Simulation summary

WC gives TiMoP in Pmn21 a N(E) within ~0.4 eV of EF of 0.577 states/eV per atom.
DFT-PBE gives rhombohedral Mo₆Cu₇ in R-3m, No. 166 (+3% (0001) biaxial strain) a N(E) within ~0.4 eV of EF of 0.838 states/eV per atom.
AM05 gives tetragonal Li₂Cd₅ in P4/mbm, No. 127 (lattice fixed to that of Li₂Sn₅) (remark: doubtful) a N(E) within ~0.4 eV of EF of 0.344 states/eV per atom.
DFT-PBE predicts that hexagonal Hf₅Si₃ in P6₃/mcm, No. 193 (remark: doubtful: the average over energy may be far from the value at the Fermi level itself, and can even change the other way) has a N(E) within ~0.4 eV of EF of 0.477 states/eV per atom.
DFT-r2SCAN predicts that orthorhombic Ta₂WMoSe₈ in Imm2, No. 44 has a N(E) within ~0.4 eV of EF of 0.361 states/eV per atom.
DFT-PBE gives orthorhombic NbW₂MoSe₈ in Pmm2, No. 25 (remark: doubtful: the average over energy may be far from the value at the Fermi level itself, and can even change the other way) a N(E) within ~0.4 eV of EF of 0.267 states/eV per atom.
DFT-r2SCAN predicts that trigonal InAl₅N₅Sb in P3m1, No. 156 (-2% (0001) biaxial strain) has a N(E) within ~0.4 eV of EF of 0.110 states/eV per atom and an avg. in-plane stress (+ = tension) of -7.219 GPa.
rSCAN predicts that orthorhombic WMo₃N₂ in Pmm2, No. 25 has a N(E) within ~0.4 eV of EF of 0.602 states/eV per atom.
MS2 predicts that monoclinic TiTaNbC₃ in Pm, No. 6 has a N(E) within ~0.4 eV of EF of 0.311 states/eV per atom.
DFT-PBEsol predicts that trigonal Co₆Pd in P-3m1, No. 164 (biaxially strained by +1.5% in the (0001) plane, cell otherwise fixed) has a N(E) within ~0.4 eV of EF of 0.980 states/eV per atom, a spin polarization near EF of -57.73 %, a maximum atom-resolved spin moment of 1.743 Bohr magnetons, a total energy per atom referenced to zero strain of 8.104 meV/atom and an avg. in-plane stress (+ = tension) of 7.538 GPa.
DFT-PBEsol gives tetragonal LaGdCuO₄ in I4mm, No. 107 a N(E) within ~0.4 eV of EF of 0.164 states/eV per atom, a spin polarization near EF of 21.93 % and a maximum atom-resolved spin moment of 6.772 Bohr magnetons.
RPBE gives hexagonal HfCo₆Ge₃Si₃ in P-6m2, No. 187 (+1.5% uniaxial strain parallel to [11-20]) a N(E) within ~0.4 eV of EF of 0.685 states/eV per atom.
DFT-PBE predicts that hexagonal Sr₃CrN₃ in P6₃/m, No. 176 (5 GPa) has a N(E) within ~0.4 eV of EF of 0.298 states/eV per atom.
DFT-PBE predicts that orthorhombic W₅Ge₃Si₇ in Fmm2, No. 42 (-1% uniaxial strain parallel to [100]) has a N(E) within ~0.4 eV of EF of 0.179 states/eV per atom, a total energy per atom referenced to zero strain of 1.939 meV/atom and a uniaxial stress (+ tensile, − compressive) of -4.299 GPa.
DFT-PBEsol predicts that W2CrO9 in P4/mmm has a N(E) within ~0.4 eV of EF of 0.340 states/eV per atom, a spin polarization near EF of -11.68 % and a maximum atom-resolved spin moment of 0.129 Bohr magnetons.
DFT-PBEsol gives monoclinic Co₅Pt₃Pd₂ in P2/m, No. 10 ((010)-layered antiferromagnetic order) a N(E) within ~0.4 eV of EF of 1.626 states/eV per atom and a maximum atom-resolved spin moment of 1.699 Bohr magnetons.
DFT-PBEsol gives hexagonal CaHfCu₁₀ in P6/mmm, No. 191 a N(E) within ~0.4 eV of EF of 0.508 states/eV per atom.
DFT-PBE predicts that hexagonal Pd₃Co₃GeSi₂ in P-6, No. 174 ((0001)-layered antiferromagnetic order) has a N(E) within ~0.4 eV of EF of 0.885 states/eV per atom, a maximum atom-resolved spin moment of 0.521 Bohr magnetons and a ΔE vs. the FM-initialized calculation of 20.88 meV per Co atom.
DFT-r2SCAN predicts that trigonal VTaNbC₃ in P3m1, No. 156 has a N(E) within ~0.4 eV of EF of 0.423 states/eV per atom.
PW91 gives hexagonal AgRu in P-6m2, No. 187 a N(E) within ~0.4 eV of EF of 1.325 states/eV per atom.
DFT-r2SCAN gives Li8WO6 in R-3 (-1.5% biaxial strain in the (0001) plane) (remark: doubtful) a N(E) within ~0.4 eV of EF of 0.427 states/eV per atom.
DFT (LDA) gives PtSb2 in P-3m1 a N(E) within ~0.4 eV of EF of 0.483 states/eV per atom.
DFT-r2SCAN predicts that TaTe2 in Pa-3 has a N(E) within ~0.4 eV of EF of 1.077 states/eV per atom.
DFT-PBE gives TiV2NbO8 in Cmm2 (-2% uniaxial strain along [001]) a N(E) within ~0.4 eV of EF of 0.365 states/eV per atom, a spin polarization near EF of 86.91 % and a maximum atom-resolved spin moment of 1.346 Bohr magnetons.